Calculated properties

ωB97X-D3(BJ) run on reactant-complex minimum on the gas-phase potential energy surface for the oxidative addition RhCl₃ + HF → RhHCl₃F, singlet finished: F–H distance (bond broken in the reaction) = 0.95 Å, Mayer bond order (MBO) of the F–H bond cleaved during the reaction = 0.88, Rh–F separation for the bond created by the reaction = 2.27 Å, bond order (Mayer) of the Rh–F bond formed on going from reactants to products = 0.22, Rh–H separation for the bond created by the reaction = 2.52 Å, bond order (Mayer) of the Rh–H bond formed on going from reactants to products = 0.00